Simulation summary

When InAlO3 (space group Pm-3m) is calculated with r²SCAN+rVV10, the Voigt-Reuss-Hill Poisson ratio ν_VRH is 0.284, the longitudinal acoustic velocity (polycrystalline average) is 7.388 km s⁻¹, the aggregate shear-wave velocity VS is 4.058 km s⁻¹ and the elastic Debye temperature θD is 629.8 K. When A15 V₃Ge (space group #223) (-1.5% equibiaxial strain in (001)) is calculated with PET-OMat-S (machine-learned potential), the elastic strain energy is 3.847 meV atom⁻¹ and the avg. in-plane stress (+ = tension) is -3.284 GPa. When CuMnCl4 (space group Cmmm) is calculated with PBE (remark: doubtful: it relaxed to a cell whose proportions differ from the given one's by over 8%), the lowest zone-centre optic mode frequency (negative when imaginary) is 27.77 cm^-1. When MnZnGe (space group P21/m) is calculated with PBE, the lattice parameter along the a axis is 5.661 Å, the length of lattice vector b is 3.597 Å, the cell length c is 8.448 Å and the β angle of the conventional unit cell is 90.10 °.